Computed values

CrRh2 (001) in Cmcm, 10.5 Å thick film
functional: DFT (r2SCAN)
mean NN distance: 2.535 Å
height difference between the highest and lowest nuclei in the film: 8.586 Å
closest atom–atom distance: 2.466 Å

CaTi2WO8 (100) in C2/m, 10.5 Å thick film
functional: hybrid DFT (HSE06)
mean NN distance: 1.841 Å
height difference between the highest and lowest nuclei in the film: 9.395 Å
closest atom–atom distance: 1.689 Å

Pt6Cu5Sb (001) in Immm, 17.8 Å thick film
functional: DFT (r2SCAN)
mean NN distance: 2.616 Å
height difference between the highest and lowest nuclei in the film: 16.11 Å
closest atom–atom distance: 2.569 Å

Ba2Ca2SbBiS (100) in I4mm, 7.8 Å thick film
functional: DFT (r2SCAN)
mean NN distance: 3.025 Å
height difference between the highest and lowest nuclei in the film: 5.660 Å
closest atom–atom distance: 2.634 Å

Ga3Al2P5 in C2, (100) surface, 8.6 Å film
functional: hybrid DFT (HSE06)
mean NN distance: 2.358 Å
height difference between the highest and lowest nuclei in the film: 8.295 Å
closest atom–atom distance: 2.268 Å

CsCo2S2 (100) in I4/mmm, 3.7 Å thick film
functional: DFT (PBEsol)
mean NN distance: 2.381 Å
height difference between the highest and lowest nuclei in the film: 2.711 Å
closest atom–atom distance: 2.087 Å

MgBiS2Br, (100) film, about 13 Å thick (on the ordered crystal's own axes), with Sb for the outermost Bi
functional: DFT (PBEsol)
mean NN distance: 2.527 Å
geometric thickness (center to center of the outermost atoms): 10.86 Å
distance from a substituted site to the nearest host atom in the film: 2.380 Å

Bi2SSe2 (001) in Pnma, 5.8 Å thick film
functional: hybrid DFT (HSE06)
mean NN distance: 2.609 Å
height difference between the highest and lowest nuclei in the film: 4.174 Å
closest atom–atom distance: 2.515 Å

SrAgZnSi2 (100) in I-4m2, 6.4 Å thick film
functional: DFT (r2SCAN)
mean NN distance: 2.606 Å
height difference between the highest and lowest nuclei in the film: 4.564 Å
closest atom–atom distance: 2.340 Å

HfZrCuSi4, film, in (001) orientation,, approximately 7 Å thick, indexed in the ordered unit cell, with Ag on the outermost Cu sites
functional: DFT (PBEsol)
mean NN distance: 2.538 Å
geometric thickness (center to center of the outermost atoms): 6.070 Å
distance from a substituted site to the nearest host atom in the film: 2.537 Å

Ga3Al2P3Sb2 (100) in Imm2, 6.1 Å thick film
functional: hybrid DFT (HSE06)
mean NN distance: 2.407 Å
height difference between the highest and lowest nuclei in the film: 4.919 Å
closest atom–atom distance: 2.326 Å

Pt2AuCu in P63/mmc, (11-20) surface, 5.5 Å film
functional: DFT (r2SCAN)
mean NN distance: 2.598 Å
height difference between the highest and lowest nuclei in the film: 4.272 Å
closest atom–atom distance: 2.548 Å

Ti4RuAg (110) in P4/mmm, 8.5 Å thick film
functional: DFT (r2SCAN)
mean NN distance: 2.652 Å
height difference between the highest and lowest nuclei in the film: 6.327 Å
closest atom–atom distance: 2.525 Å

KMnO4, (001) film, about 11 Å thick, with S for the outermost O
functional: DFT (PBEsol)
mean NN distance: 1.837 Å
geometric thickness (center to center of the outermost atoms): 11.36 Å
distance from a substituted site to the nearest host atom in the film: 2.006 Å

Ag2Cu2TeO6 (010) in C2/m, 4.4 Å thick film
functional: DFT (r2SCAN)
remark: not the ground state
mean NN distance: 2.011 Å
height difference between the highest and lowest nuclei in the film: 2.762 Å
closest atom–atom distance: 1.899 Å

ScZr2Au6 (100) in C2/m, 6.5 Å thick film
functional: DFT (r2SCAN)
mean NN distance: 2.755 Å
height difference between the highest and lowest nuclei in the film: 5.540 Å
closest atom–atom distance: 2.717 Å

Co5BSi2 (101) in I4/mcm, 5.8 Å thick film
functional: DFT (r2SCAN)
mean NN distance: 2.129 Å
height difference between the highest and lowest nuclei in the film: 4.778 Å
closest atom–atom distance: 1.936 Å

Y2Fe2CSn2 (010) in C2/m, 10.1 Å thick film
functional: DFT (PBEsol)
mean NN distance: 2.174 Å
height difference between the highest and lowest nuclei in the film: 8.611 Å
closest atom–atom distance: 1.730 Å

Y2FeCo3 (10-10) in P63/mmc, 13.2 Å thick film
functional: DFT (PBEsol)
mean NN distance: 2.536 Å
height difference between the highest and lowest nuclei in the film: 12.06 Å
closest atom–atom distance: 2.315 Å

Ru4Pt in P63/mmc, (10-10) surface, 7.0 Å film
functional: DFT (r2SCAN)
mean NN distance: 2.596 Å
height difference between the highest and lowest nuclei in the film: 5.305 Å
closest atom–atom distance: 2.563 Å

VTeSe4 in C2/m, nanosheet, 4L
functional: rVV10
mean NN distance: 2.607 Å
geometric thickness (center to center of the outermost atoms): 21.20 Å
mean interlayer distance: 6.018 Å

Hf2IrCo2, (100) film, about 10 Å thick (on the ordered crystal's own axes), with Fe for the outermost Co
functional: DFT (PBEsol)
mean NN distance: 2.425 Å
geometric thickness (center to center of the outermost atoms): 8.582 Å
distance from a substituted site to the nearest host atom in the film: 2.288 Å

Ni6Zn2Ge (10-10) in P-62m, 17.6 Å thick film
functional: DFT (r2SCAN)
mean NN distance: 2.406 Å
height difference between the highest and lowest nuclei in the film: 15.79 Å
closest atom–atom distance: 2.352 Å

Ca2PbBr6 (10-10) in P-31m, 6.3 Å thick film
functional: hybrid DFT (HSE06)
mean NN distance: 2.826 Å
height difference between the highest and lowest nuclei in the film: 4.526 Å
closest atom–atom distance: 2.800 Å